First-principles data

[r2SCAN with HSE06's shift] SnGeTe glass (atomic ratio Sn:Ge:Te = 15:14:71) (remark: a learned potential made the glass): RI at 1550 nm = 4.774